Calculations on a surface Al atom (bonded to 9 Al, and to O of the adsorbate; level with the adsorbate-free surface's top heavy atom; one of 2 alike) beside reacted H2O2 (split into H2O (on Al) and O (on Al)) on bare Al(111) (coverage 0.91 per nm²) with RPBE ΔSCF on r2SCAN+rVV10 geometries (remark: its lab check passed, but had no case like this; other products may be lower) yield an Al 2p3/2 core-level binding energy (CLBE, Fermi-level reference, aligned to one measured peak) of 73.11 eV and an EB(Al 2p3/2) − EB(substrate Al 2p3/2) of 0.46 eV.
Calculations on a Ga atom (neighbours O at 1.85, 1.87 and 1.89 Å; nearest metal Zn at 2.89 Å; 1.78 Å from the defect) with the most spin in its sphere at an O vacancy with one H 3.6 Å away (charge 0; as H on metal; the missing O was bonded to 3 In and 1 Ga; the metals nearest to the vacant site are Zn at 1.7 Å, Ga at 1.8 Å, In at 2.5 Å, Zn at 2.9 Å and Zn at 3.5 Å) in amorphous In-Ga-Zn oxide (In:Ga:Zn = 3:1:2) with LAK on r2SCAN geometries (remark: a learned potential made the glass; this form is never the stable one in HSE06) yield a local s spin magnetization inside the PAW sphere of 0.082 electrons, a p spin population ρp inside the atom's PAW sphere of 0.092 electrons and a d spin density integrated over the atom's PAW sphere of 0.010 electrons.
Calculations on gaseous GaBr3 (name: gallium tribromide) with binary-encounter-Bethe (BEB) theory on G0W0 levels//ωB97X-D3(BJ) (remark: not checked against measurements) yield an electron kinetic energy at the ionisation cross-section peak (E_peak) of 64 eV.
Calculations on the band of the rock of CH3 bonded to Si (mixed with the torsion of OH bonded to Si; the 3rd highest in wavenumber of 3 such; 3 modes per cell) at the reacting site after the step O-H* + SiMe3(NMe2) → O-SiMe3* + HNMe2 on β-Si3N4(0001) with 6.0 OH and 6.0 NH per nm² (1.5 nm² cell) with rev-vdW-DF2 (remark: such values missed their lab check in r2SCAN+rVV10; the product may have lower forms; less sure, as it couples to atoms that were held) yield an intensity-weighted ⟨ν̃_harm⟩ of 664 cm⁻¹.
Calculations on interstitial argon (Arᵢ) in alpha-aluminum trifluoride (R3̄c, #167) (dopant-favourable growth limit, μ_Ar − μ_Ar(elemental) = 0 eV) with r2SCAN with HSE06 band edges (remark: a lower state may be missing; not checked against measurements) yield an E_f(q = +1, EF = E_VBM) of 2.17 eV, an E_f(q = 0, EF = E_VBM) of 3.62 eV and a defect formation energy at mid-gap of 3.62 eV.
With DFT-LDA, we obtain for (Be, W) co-doped TiO₂ in the α-PbO₂ structure (1 Be and 1 W on Ti sites per 16 f.u.) (lowest-energy configuration found, zero stress) (remark: the same calculation in r2SCAN+rVV10 missed its lab check; the rutile cell is partly reconstructed; the rutile cell can't hold a distortion that may lower it; the α-PbO2-type cell is partly reconstructed; these methods wrongly put other TiO2 phases below rutile; the α-PbO2-type cell's phonons weren't tested) an energy relative to rutile of -12.5 meV per formula unit.
With HSE06 ΔSCF, we obtain for an O atom (bonded to 4 Hf at 2.18 to 2.23 Å; 3.1 Å from the defect's centre; 2.6 Å into the monoclinic HfO2 from the interface) at an O vacancy (charge 0; 0.8 Å into the monoclinic HfO2 from the interface) in a stack of (001)-oriented monoclinic HfO₂ on amorphous SiO₂ (remark: atoms' shifts narrowly missed their lab check; one small model of the interface) an O 1s XPS peak shift on the binding-energy scale, measured from the mean position inside the defect-free monoclinic-phase HfO₂ of 0.02 eV.
Calculations on a surface Co atom (bonded to 9 Co, and to S of the adsorbate; 0.1 Å above the adsorbate-free surface's top heavy atom; one of 3 alike) beside reacted SF4 (split into F2S (on Co) and 2 × F (on Co)) on clean (0001) surface of cobalt (adsorbate coverage of 1.19 per nm²) with r2SCAN+rVV10 (remark: other products may be lower) yield a shortest Co–Co bond length of 2.37 Å, a longest Co–Co bond of 2.58 Å and a d(Co–S_ads) of 2.07 Å.
With r2SCAN+rVV10, we obtain for a bilayer of boron phosphide on WSSe (Se-W-S from the bottom) with its upper layer shifted 1/6 of the cell's long diagonal from AbA Ab stacking (sites lettered from the bottom, anions in capitals, strained to a common lattice, AbA Bc is at 1/3) (remark: not checked against measurements) a ΔE relative to AbA Bc stacking of 28.56 meV per unit cell, an interlayer distance between facing atomic planes of 3.575 Å and a potential step (top vacuum minus bottom vacuum) of -626.8 mV.
Calculations on chlorine incorporated in place of oxygen in a low-density amorphous InGaZnO₄ network (mass density 5.24 g/cm³) (at an O site with original bond lengths of 1.81 and 1.86 Å (Ga–O) and 2.00 Å (Zn–O)) with HISS (remark: a learned potential made the glass; not checked against measurements; one site in one model; a lower form exists) yield a Fermi level, counted upwards from the conduction band minimum, at which the ion takes two electrons and parts into a neutral O vacancy and a distant ion (charge +1) of 0.21 eV.
With r2SCAN ΔSCF, we obtain for an In atom (with a share of the trapped electrons; neighbours O at 2.14, 2.17, 2.21 and 2.39 Å; H at 2.30 Å; nearest metal Zn at 2.88 Å; 1.89 Å from the defect) at an O vacancy with one H 2.6 Å away (charge -1; as H on metal; the missing O was bonded to 2 In and 2 Zn; the metals nearest to the vacant site are Zn at 1.6 Å, In at 1.9 Å, In at 2.1 Å, Zn at 2.5 Å and Zn at 3.5 Å) in amorphous In-Ga-Zn oxide (In:Ga:Zn = 2:1:1) (remark: not checked against measurements; a learned potential made the glass; metals trap two of the electrons, and in HSE06 such forms are almost never as stable as charge +1; without the cell's charged background, about 0.2 eV higher per unit of positive charge) a ΔEB(In 3d) with respect to the pristine-film In average of 0.03 eV.
Calculations on chromium impurity at the (112̄1)[11̄00] symmetric tilt boundary in hexagonal close-packed ruthenium (solute concentration at the boundary of 1 atom/0.84 nm²) with r2SCAN meta-GGA (remark: only its sign was checked against measurements; the host has moments that may be an artifact) yield a solute-induced change in the work of separation per solute atom in the Rice-Wang model, lowest-energy site on either fracture surface (negative = embrittling) of -0.45 eV and a work of separation with solute minus that without, per area (solute at the most stable site of either fracture surface) of -0.09 J m⁻².
With LC-ωPBE-D3(BJ)/SMD//B3LYP-D4, we obtain for the aqueous reaction of HF with the In-silicate model cluster [In(OH)₃-OSi(OH)₃]⁻ to break the In-O bond (extra explicit waters: 3, etchant: 1 M, path: new group binds to the metal first) (remark: this method missed its lab check; includes the metal's uptake of water; the metal may hold too few waters; forms with a further bridge, which can be much lower, were left out) a Gibbs free energy of the first transition state (In-F bond formation) relative to the separated reactants at 25 °C of -9.3 kJ/mol, a Gibbs free energy of TS2 (2 H transfers) relative to the separated reactants at 25 °C of -7.0 kJ/mol and a Gibbs free energy of TS3 (In-O bond cleavage) relative to the separated reactants at 25 °C of -5.7 kJ/mol.
Calculations on the recoil ejection of CuH from the surface of initially bare Cu(111), then modified (added H: 9.1 per nm²) (kick along the outward normal to the group CuH as a whole with ligands that it shared with its neighbours, which has 9 Cu-Cu, 1 Cu-H and 2 H-Cu bonds to the surface and whose Cu lies 0.93 Å below the highest atom, 0.66 nm² cell at 0 K) with r2SCAN meta-GGA yield a mean Bader charge on the bonded Cu neighbors before the kick of 0.07 e and a mean Bader charge on the bonded H neighbors before the kick of -0.26 e.
Calculations on an O atom (bonded to 4 Zn; 2.59 Å from the defect) at interstitial H (charge -1; as H on metal; nearest metals Zn at 1.8 Å, Zn at 1.8 Å, Zn at 2.6 Å, Zn at 2.8 Å and Zn at 2.8 Å) in amorphous oxide of Ga and Zn in the atomic ratio 1:5 with r2SCAN meta-GGA (remark: not checked against measurements; a learned potential made the glass; usually not the lowest form at this charge; without the cell's charged background, about 0.2 eV higher per unit of positive charge; with the core hole its sign may differ) yield an initial-state chemical shift of the O 1s binding energy from its mean in the defect-free film of -0.41 eV and an O 1s binding energy shift in the initial-state approximation, relative to the same atom without the defect of -0.28 eV.
With ωB97M-V/C-PCM//B3LYP-D4, we obtain for the aqueous reaction Si(NH₂)(OH)₂-NH₂ + F⁻ + NH₄⁺ (Si–N cleavage, silicon nitride cluster model) (explicit solvation by 3 extra waters, 1 molar etchant in preassociated form, associative channel) (remark: this method missed its lab check) a reactant-complex free energy at 25 °C, referenced to the free reactants of 24.9 kJ/mol, a Gibbs free energy of the first transition state (Si-F bond formation) relative to the separated reactants at 25 °C of 47.2 kJ/mol, a relative free energy ΔG of the adduct IM1 at 25 °C (separated reactants taken as zero) of 29.5 kJ/mol, a Gibbs free energy of the second intermediate (adduct) relative to the separated reactants at 25 °C of -20.5 kJ/mol, a Gibbs free energy of TS3 (Si-N bond cleavage) relative to the separated reactants at 25 °C of -1.9 kJ/mol and a ΔG(separated reactants → product complex) at 25 °C of -57.6 kJ/mol.
Calculations on the reaction SiH3N(CH3)2* → N(CH3)2* + SiH3* on Si-terminated Mo3Si(110) precovered with 3.7 N(CH3)2 per nm² (1.35 nm² cell) with RPBE//rev-vdW-DF2 (remark: the layer rearranges into a higher form than its reference, and a lower one may exist; the search may have missed a lower arrangement of the layer; any barrier to entering the layer is left out) yield an apparent activation barrier, referenced to the gas-phase reactant of 1.73 eV.
Calculations on the nickel (465) surface (Fm3̄m, #225) (unreconstructed (111) vicinal) with DFT (PBEsol) (remark: not checked against measurements) yield an electron work function of 4.98 eV. When Ni (fcc, Fm-3m) is measured, the work function is 5.15 eV.
With DFT-LDA, we obtain for perovskite BaTiO3 with 1 In for Ti and 1 Nb for Ti in 8 formula units (lowest arrangement found, stress-free, space group Cm, pseudocubic axes a ≤ b ≤ c) (remark: not checked against measurements; the cell is polar, so this may be a frozen ferroelectric's response; includes local shifts around the defects) an ionic polarisation using formal charges of 17.0 μC/cm².
Calculations on Al-substituted polar orthorhombic Hf₀.₅Zr₀.₅O₂ with Al on 6.25% of cation sites and 1.56% of the O sites vacant to compensate it ((001) epitaxial film, biaxial strain of +1%, alloy modelled by one Hf₁₅Zr₁₅Al₂O₆₃ SQS, spatially uniform switching where the spacer layers turn polar and the polar layers turn into spacers) with r2SCAN+rVV10 yield a VTS per cation of 33.88 Å^3 and a calculated energy band gap (at the transition state) of 3.96 eV.
Calculations on interstitial Cu in diamond cubic Si (Fd-3m) (charge 0, spin 1/2, about Td symmetry, nucleus: Si with 4 Si at 2.35 to 2.36 Å, 4.78 Å from the atom with the most spin, mean of 4 alike) with PBEsol on HSE06 geometries (remark: probably depends on the cell's size; the isotropic part lacks core polarization) yield an isotropic ²⁹Si hyperfine parameter A_iso of -59.7 MHz and an anisotropic ²⁹Si hyperfine constant b (A∥ = a + 2b) of -1.96 MHz.
Calculations on the AlN(0001) surface precovered with 3/4 ML OH and 1/4 ML H₂O atop Al, with 2.0 HF per nm² then adsorbed (1.00 nm² surface cell) with r2SCAN+rVV10 (remark: a rebuilt layer, which a real surface needn't reach; from a provisional projection; the polar slab has an unscreened field; the starting surface has a lower form) yield an initial-state average ICOHP of the back bonds to Al left unbroken, for surface N that gains 1 added H neighbours of -5.66 eV and a back-bond strength as mean ICOHP after modification, intact N–Al bonds of surface N bonded to 1 added H of -5.48 eV.
Calculations on gaseous Cu(nacnac)(SMe2) (name: (dimethyl sulfide)(N,N'-dimethyl-2,4-pentanediiminato)copper) with B2GP-PLYP-D3(BJ)//ωB97X-D3(BJ) (remark: not checked against measurements; the ion is at best metastable; a dipole-bound anion wouldn't show in this basis) yield an adiabatic electron affinity (optimised anion fragmented but still loosely held together) of -0.91 eV.
With HSE06-D3(BJ), we obtain for the band of the Si-O stretch of OH bonded to Si (mixed with the bend of OH bonded to Si; motion of the slab's own bonds; 5 modes per cell) at the reacting site before the step O-SiMe3* + SiCl4 → O-SiCl3* + SiMe3Cl (earlier: SiMe3(NMe2) binds at O-H and loses NMe2 as HNMe2) on α-cristobalite SiO2(101) with 4.9 single silanols per nm² (1.6 nm² cell) a mean length of the bonds involved in the stretch of 1.625 Å.
Calculations on a phosphorus–phosphorus defect pair (P(In)–P(In)) in zincblende indium(III) phosphide (charge -2, atom: In with 4 P at 2.51 to 2.60 Å, 4.1 Å from the defect) with r2SCAN meta-GGA yield a ground-state partial charge on indium from Bader analysis of 0.78 e and a Δq_Bader(In) relative to the pristine bulk of -0.04 e.
Calculations on the etch step *GaCl + Cl2(g) → *GaCl-Cl + Cl (on 1 P), where Cl is shared with Ga (Cl2 splitting its Cl-Cl bond; once the site has reacted with 1 Cl2) on bare (110)-oriented GaP substrate (1.25 nm² surface cell) with r2SCAN+rVV10 (remark: charges from the smooth valence density) yield a total Bader charge of the gas-derived atoms in the adsorbed product state of -1.14 e.
With r2SCAN meta-GGA, we obtain for Ni at the coincidence interface of Ir(111) with β-Si3N4(0001) (one solute atom per 1.60 nm², matched at 25:3 surface cells, rotated by 30°, Si3N4 strained by 3.2% and 3.2%) (remark: not checked against measurements; an idealized interface, with no sites tried inside the Si3N4; the fracture surfaces are metastable) a solute segregation energy to the free Ir fracture surface relative to a substitutional site in bulk Ir (negative if bound) of -0.28 eV.
With LAK on r2SCAN geometries, we obtain for an O atom (bonded to 2 In and 1 Ga; 2.02 Å from the defect) at interstitial H (charge +1; as a hydroxyl; nearest metals Ga at 2.6 Å, In at 2.7 Å, In at 2.8 Å, In at 2.8 Å and Ga at 3.1 Å) in amorphous oxide of In and Ga in the atomic ratio 2:1 (remark: such values missed their lab check; a learned potential made the glass) a ¹⁷O NMR quadrupolar coupling parameter C_Q of 3.69 MHz.
Calculations on a Cl atom (in Cl2Ti; bonded to Ti, and to 2 Zn of the surface) of the adsorbed product of the step TiCl3* → TiCl2* + Cl* (earlier: TiCl4 dissociates at its bond to Cl) on bare wurtzite ZnO(101̄0) surface (adsorbate coverage of 0.75 per nm²) with r2SCAN ΔSCF on r2SCAN+rVV10 geometries (remark: not checked against measurements; the product may have lower forms) yield a Cl 2p3/2 core-level shift (CLS) from the line of Cl bound to Ti in gas-phase TiCl₄ of -1.39 eV, a ΔBE_initial(Cl 2p3/2) vs. Cl bonded to Ti in TiCl₄(g) of -0.22 eV and a final-state relaxation contribution to the Cl 2p3/2 chemical shift from chlorine bonded to titanium in the free TiCl₄ molecule of -1.17 eV.
With PBE0-D3(BJ)/SMD//B3LYP-D4, we obtain for the aqueous etch step in which H₃PO₄ plus H₃O⁺ breaks the Si-O bond of Si(OH)F₂-OH (explicit solvation by 3 extra waters, 1 molar etchant in preassociated form, associative channel) (remark: this method missed its lab check) a reactant-complex free energy at 25 °C, referenced to the free reactants of 24.2 kJ/mol, a Gibbs free energy of the first transition state (Si-O bond formation) relative to the separated reactants at 25 °C of 46.5 kJ/mol, a relative free energy ΔG of the adduct IM1 at 25 °C (separated reactants taken as zero) of 22.7 kJ/mol, a ΔG‡(TS2, H transfer) measured from the separated reactants at 25 °C of 40.8 kJ/mol, a Gibbs free energy of the second intermediate (adduct) relative to the separated reactants at 25 °C of 37.0 kJ/mol and a Gibbs free energy of TS3 (Si-O bond cleavage) relative to the separated reactants at 25 °C of 44.9 kJ/mol.
Calculations on the reaction cyclo[C(CHC)CH(O)CHCHCH]* + O* → cyclo[C(CHC)CH(O)CHCCH]* + OH* on Rh(100) with harmonic transition-state theory on RPBE//rev-vdW-DF2 yield a base-10 logarithm of the per-site forward rate constant in s⁻¹ at 200 °C and unit coverages of -1.5, a base-10 logarithm of the per-site forward rate constant in s⁻¹ at 300 °C and unit coverages of 0.9, a base-10 logarithm of the per-site forward rate constant in s⁻¹ at 400 °C and unit coverages of 2.7 and a log10(k_rev/s⁻¹) at 300 °C, per site at unit coverages of 5.0.
With DD-r2SCAN, we obtain for a scandium substitutional on aluminum (Sc(Al)) in rhombohedral perovskite lanthanum aluminum oxide (lowest-energy configuration for each charge state) (remark: rough, as the host's stress is far from linear; not checked against measurements) a relaxation volume of the defect with charge 0 of 12.6 Å^3, a dE_f/dε for biaxial strain in the (001) plane, tension positive, q = 0 of -281 meV/% and a ∂E_form/∂ε for [100] uniaxial loading with free lateral relaxation, tensile strain positive, charge 0 of -66 meV/%.